First-principles data

Task: estimate the a collision-limit estimate on CCSD(T)//PBE0-D3(BJ) result for the gas-phase reaction SeMe(iBu) → SeMe + iBu (remark: not checked against measurements).
Answer: log10 of an upper bound on the high-pressure rate constant in s⁻¹ (200 °C) -9.9, log10 of an upper bound on the high-pressure rate constant in s⁻¹ (300 °C) -4.8 and log10 of an upper bound on the high-pressure rate constant in s⁻¹ (400 °C) -1.2

Q: What does a collision-limit estimate on CCSD(T)//PBE0-D3(BJ) give for the gas-phase reaction PtMe2(cod) → PtMe(cod) + Me (cod: 1,5-cyclooctadiene) (remark: not checked against measurements)?
A: The log10 of an upper bound on the high-pressure rate constant in s⁻¹ (200 °C) is -13.9, the log10 of an upper bound on the high-pressure rate constant in s⁻¹ (300 °C) is -8.1 and the log10 of an upper bound on the high-pressure rate constant in s⁻¹ (400 °C) is -4.1.

Task: estimate the a collision-limit estimate on PBE0-D3(BJ) result for the gas-phase reaction TeH(OSiMe3) → TeH + OSiMe3 (remark: not checked against measurements; spin-orbit coupling is treated only roughly).
Answer: log10 of an upper bound on the high-pressure rate constant in s⁻¹ (200 °C) -10.0, log10 of an upper bound on the high-pressure rate constant in s⁻¹ (300 °C) -5.2 and log10 of an upper bound on the high-pressure rate constant in s⁻¹ (400 °C) -1.8

Task: estimate the a collision-limit estimate on CCSD(T)//PBE0-D3(BJ) result for the gas-phase reaction Zr(OMe)4(PMe3) → Zr(OMe)4 + PMe3 (remark: not checked against measurements; at the collision or kT/h limit).
Answer: log10 of an upper bound on the high-pressure rate constant in s⁻¹ (300 °C) 13.1